Computed values

Formula & Symmetry & Case & Functional & Electron affinity χ [eV] \\
\hline
CdZnSSe(010) surface & Pm, #6 & d_slab = 14.1 Å & r²SCAN & 3.98 \\
SiS2 & Pna21 & (010) surface, 11.6 Å film & optB88-vdW & 4.18 \\
Ge2Si(10-10) surface & P-3m1, #164 & d_slab = 10.3 Å, hydrogen termination & GGA-PBEsol & 3.57 \\
Ba2NiF6 & - & (0001) film, about 9 Å thick (on the ordered crystal's own axes), with Pb for the outermost Ba & GGA-PBEsol & 3.76 \\
K2CaBr4 & - & film, in (100) orientation,, thickness ≈ 12 Å, indices referred to the ordered cell, Cl substituted for the outermost Br & GGA-PBEsol & 1.66 \\
BaTeSe2(001) surface & C2/c, #15 & d_slab = 10.8 Å & rVV10 & 4.31 \\
BeTl2SiTe4 & - & film, in (100) orientation,, thickness ≈ 8 Å, indices referred to the ordered cell, S substituted for the outermost Te & GGA-PBEsol & 5.05 \\
GaMoO4F(100) surface & P4/nmm, #129 & d_slab = 13.6 Å & HSE & 4.63 \\